Computed values

- BeCu3Te4 (P-43m, cubic): HSE lowest optical phonon frequency at Γ (imaginary shown as negative) 63.29 cm-1
- MgInAlTe4 (I-4): GGA-PBEsol lowest optical phonon frequency at Γ (imaginary shown as negative) 51.54 cm-1, average ε_∞ 8.599, long-wavelength refractive index n_∞ averaged over polarisation directions 2.932
- wolframite-type MgMoO4 (P2/c): SevenNet-l3i5 (machine-learned potential) lowest optical phonon frequency at Γ (imaginary shown as negative) 104.6 cm-1
- Mg3NbAu4 (P4/mmm, tetragonal): HSE lowest optical phonon frequency at Γ (imaginary shown as negative) 46.82 cm-1
- Hf2TiTaO8 (C2/m, monoclinic): PET-OMat-S (machine-learned potential) lowest optical phonon frequency at Γ (imaginary shown as negative) 49.90 cm-1
- Lu2Ni3MnGe4 (P-4m2, tetragonal): MACE-MPA-0 (machine-learned potential) lowest optical phonon frequency at Γ (imaginary shown as negative) 62.03 cm-1
- Nb5Mn4Rh (P4/mmm, tetragonal): PET-OMat-S (machine-learned potential) lowest optical phonon frequency at Γ (imaginary shown as negative) 44.68 cm-1
- In7P4As3 (R3m), R3m order with 29% unlike pairs: GFN1-xTB (tight binding) lowest optical phonon frequency at Γ (imaginary shown as negative) 16.24 cm-1
- SrCaS4 (C2/m, monoclinic): MACE-MPA-0 (machine-learned potential) lowest optical phonon frequency at Γ (imaginary shown as negative) 49.21 cm-1
- SrPbSnO4 (Cmcm, orthorhombic): MACE-MPA-0 (machine-learned potential) lowest optical phonon frequency at Γ (imaginary shown as negative) -119.0 cm-1
- Ti3Co4Ag (P3m1, trigonal): EAM (force field) lowest optical phonon frequency at Γ (imaginary shown as negative) 40.39 cm-1
- Rh2Ga2Sn (P-3m1): PET-OMAD-S (machine-learned potential) lowest optical phonon frequency at Γ (imaginary shown as negative) 99.48 cm-1